When a neutral native indium interstitial in AlIn2As3 [P63mc, no. 186] (36-atom cell, from the pure elements) is calculated with hybrid DFT (HSE06) (remark: doubtful: it includes the strain energy of another functional's geometry), the defect formation enthalpy ΔH_f is 3.16 eV.

We ran PET-OMat-S (machine-learned potential) on Au5Ba2Rb13Br10 [I4, no. 79] (far pair) and found that its E(pair) − E(isolated defects) is 0.796 eV.

We ran hybrid DFT (HSE06) on substitutional sodium on the mercury site in HgTe [P3221, no. 154] (1 in 12) (remark: doubtful: it includes the strain energy of another functional's geometry) and found that its substitution energy E_sub is -0.33 eV.

We ran DFT (r2SCAN) on substitutional chromium on the gallium site in hexagonal GaInO3 (1 in 6) and found that its total spin moment per cell is 3 μ_B and its maximum spin magnetic moment on a single atom is 2.524 μ_B.

When Ni2AuIn2 [P4/mbm] is calculated with DFT (r2SCAN), the a is 6.922 Å, the length of lattice vector c is 3.339 Å, the theoretical density is 11.29 g/cc, the average nearest-neighbor distance is 2.600 Å and the minimum distance between any two atoms is 2.548 Å.

We ran DFT (r2SCAN) on the (100) surface of VFePt2 [Pmmn] (4.3 Å film) (remark: doubtful) and found that its density of states within about 0.2 eV of the Fermi energy is 0.817 states/eV per atom, its spin polarization near the Fermi level is -52.11 % and its maximum spin magnetic moment on a single atom is 3.171 μ_B.

We ran r2SCAN+D3(BJ)-ATM+SOC on P substituting for S (site 1 of 4) in Ga8TeSe3S4 [Pm] (1 in 8) and found that its theoretical largest energy gap near the Fermi level is 1.129 eV and its theoretical energy separation between the highest filled and lowest empty states is 0.000 eV.

We ran DFT (r2SCAN) on substitutional nickel on the platinum site (site 3 of 5) in BiPt12Mg3 [P4/mmm, no. 123] (1 in 24) (remark: doubtful) and found that its total spin moment per cell is 1.835 μ_B.

When Ca2Mg3Ag [P63/mmc] is calculated with r2SCAN-L, the density of states within about 0.4 eV of the Fermi energy is 0.622 states/eV per atom.

We ran DFT (PBEsol) on RhPt2Al3 [P4/mmm] and found that its incompressibility is 205 GPa.

When Ti substituting for Zr (site 2 of 3) in HfZrC2 [P3m1] (1 in 9) is calculated with r2SCAN+rVV10, the density of states within about 0.4 eV of the Fermi energy is 0.132 states/eV per atom.

When V3Ta3SiGe2 [P-62m, no. 189] is calculated with PBEsol+SOC, the total magnetic moment per atom is 0.30 μB per atom.

When substitutional nickel on the titanium site in Ti2MgO4 [Fd-3m, no. 227] (12.5% Ni) is calculated with DFT-LDA, the density of states within about 0.4 eV of the Fermi energy is 0.615 states/eV per atom, the spin polarization near the Fermi level is -12.40 %, the total spin moment per cell is 1.487 μ_B and the maximum spin magnetic moment on a single atom is 1.280 μ_B.

We ran SevenNet-l3i5 (machine-learned potential) on a neutral Fe-on-Co antisite (site 2 of 2) in Fe4CoPdNi2 [Pm] (48-atom cell, from the pure elements) and found that its defect formation enthalpy ΔH_f is 0.30 eV.

We ran DFT (r2SCAN) on a neutral Ge interstitial in GeSi8C [Imm2] (50-atom cell) and found that its density of states within about 0.4 eV of the Fermi energy is 0.026 states/eV per atom.

We ran DFT (r2SCAN) on substitutional platinum on the germanium site in alpha-cristobalite GeO2 [P41212, no. 92] (1 in 8) and found that its total spin moment per cell is 2 μ_B and its maximum spin magnetic moment on a single atom is 0.780 μ_B.

We ran DFT (r2SCAN) on a (100)-oriented Cu2PtCo surface [I4/mmm, no. 139] (5.5 Å film) and found that its total magnetic moment per atom is 0.59 μB per atom.

We ran DFT (r2SCAN) on a (11-20)-oriented slab of Sn4CuCo (about 9 Å thick ({110} on the underlying cubic axes), with Al for the outermost Sn) and found that its work function is 4.34 eV.

When D019 Fe3Ge [P63/mmc, no. 194] is calculated with PBEsol+DMFT, the largest persistent d-electron local moment in the paramagnet is 1.582 μ_B and the largest unscreened (instantaneous) d-shell local moment is 2.242 μ_B.

We ran MACE-MPA-0 (machine-learned potential) on Al5Ga5CdO16 [Cm, no. 8] and found that its shear modulus (VRH average) is 75.15 GPa, its isotropic Young's modulus in the Voigt–Reuss–Hill (VRH) scheme is 196.6 GPa and its isotropic Poisson ratio (VRH) is 0.308.

We ran hybrid DFT (HSE06) on MoNa4N2O2 [P-1, no. 2] and found that its a is 5.850 Å, its cell length b is 5.884 Å, its length of lattice vector c is 8.877 Å, its theoretical density is 3.042 g/cc, its average nearest-neighbor distance is 2.066 Å and its mean shortest distance from O to any other atom is 1.869 Å.

When a (101)-oriented In5Zr4Sc surface [P4/mmm, no. 123] (9.3 Å film) is calculated with HSE03, the density of states within about 0.2 eV of the Fermi energy is 0.583 states/eV per atom.

When a (110)-oriented CrLuO4 surface [I41/amd, no. 141] (9.9 Å film) is calculated with MACE-MPA-0 (machine-learned potential), the specific surface energy is 0.77 J m⁻².

When substitutional tin on the antimony site (site 2 of 5) in Ga4In2PSb5 [P3m1, no. 156] (5% Sn) is calculated with DFT (PBEsol), the theoretical energy separation between the highest filled and lowest empty states is 0.000 eV.

When undoped SnCdP2 (I-42d) is measured, the band gap is 1.16 eV (300 K, reflectance spectra). We ran DD-r2SCANH on substitutional bismuth on the phosphorus site in SnCdP2 chalcopyrite (1 in 16) and found that its theoretical largest energy gap near the Fermi level is 0.990 eV and its theoretical energy separation between the highest filled and lowest empty states is 0.990 eV.

When a (11-20)-oriented ordered Cd0.2Zn0.8Se0.8Te0.2 surface [R3m, no. 160] (4.1 Å film) is calculated with SOGGA (remark: doubtful: it includes the strain energy of another functional's geometry), the specific surface energy is 0.26 J m⁻².

We ran DFT (PBEsol) on the (001) surface of BaPdZn2 [Cmcm] (3.8 Å film) and found that its density of states within about 0.2 eV of the Fermi energy is 0.228 states/eV per atom.

When a neutral nickel-site vacancy in NiYB4 [I4/mmm, no. 139] (24-atom cell) is calculated with DFT (PBEsol), the density of states within about 0.4 eV of the Fermi energy is 0.278 states/eV per atom.

We ran DFT (r2SCAN) on a (11-20)-oriented Ni5Fe3 surface [R3m, no. 160] (6.2 Å film) and found that its density of states within about 0.2 eV of the Fermi energy is 0.880 states/eV per atom, its spin polarization near the Fermi level is -66.44 % and its maximum spin magnetic moment on a single atom is 3.256 μ_B.

We ran DFT (r2SCAN) on Hg substituting for Tl in CsTlTe [P3m1] (1 in 9) and found that its a is 5.042 Å, its length of lattice vector c is 6.229 Å, its average bond length at the dopant site (3 nearest neighbors) is 3.211 Å and its volumetric strain based on volume per atom is -1.426 %.

When B20 OsSi is calculated with DFT (PBEsol) (remark: doubtful: two programs disagree under PBEsol), the directionally averaged hole effective mass (harmonic mean) is 1.505 m_0.

We ran DFT (PBEsol) on a neutral strontium-site vacancy (next to 4 Ge and 3 Ir) in IrSr2Ge [Amm2, no. 38] (32-atom cell) and found that its density of states within about 0.4 eV of the Fermi energy is 0.570 states/eV per atom.